First-principles data

Compound	Symmetry	Theory	Maximum-to-median ratio of the three principal plasma frequencies
NaW3Se9	P1, no. 1	r²SCAN+rVV10	6.2
Cs3Pt2Ge2Br	Cmcm, no. 63	r²SCAN+rVV10	8.2
Cs3Pd2Ge2Br	Cmcm, no. 63	r²SCAN+rVV10	6.8
CuTh2Te6	Pm	r²SCAN+rVV10	16.4
NiNb2S5	Cmcm, no. 63	r²SCAN+rVV10	2.5
BaSr2Ge2N2	P21/m, no. 11	r²SCAN+rVV10	5.6